First-principles data

crystal	functional	computed minimum direct band gap [eV]
thortveitite-type indium disilicate	LDA	2.816